Simulation summary

With HSE06, we obtain for tetragonal Ba4SrCa3 (P4/mmm) a D(E) averaged from about 0.4 eV below to about 0.4 eV above EF of 1.368 states/eV per atom.
Calculations on a neutral vacant Ir site (Va_Ir) (12-fold site) in tetragonal Y2HfIr3 (P4/mmm) (24-atom cell) with PBEsol yield a D(E) averaged from about 0.4 eV below to about 0.4 eV above EF of 0.582 states/eV per atom.
With r2SCAN, we obtain for TiMoSi3C5 (P3m1) a D(E) averaged from about 0.4 eV below to about 0.4 eV above EF of 0.319 states/eV per atom.
With r2SCAN, we obtain for S at the Se position (S_Se) (site 2 of 3) in a sheet of CuNb2Se6 (1 in 18) a D(E) averaged from about 0.4 eV below to about 0.4 eV above EF of 0.347 states/eV per atom.
Calculations on Ge at the Al position (Ge_Al) in monoclinic AgAl4 (C2/m) (1 in 24) with LDA yield a D(E) averaged from about 0.4 eV below to about 0.4 eV above EF of 0.370 states/eV per atom.
With PBEsol, we obtain for triclinic Sn2GeSi2 (P-1) a D(E) averaged from about 0.4 eV below to about 0.4 eV above EF of 0.107 states/eV per atom.
With HSE06, we obtain for Pb at the Al position (Pb_Al) in tetragonal CoAl2 (P4/mmm) (1 in 16) a D(E) averaged from about 0.4 eV below to about 0.4 eV above EF of 0.331 states/eV per atom.
Calculations on cubic Fe4Si3Ge (Im-3m) with rMS-RPBEl (remark: doubtful) yield a D(E) averaged from about 0.4 eV below to about 0.4 eV above EF of 0.320 states/eV per atom.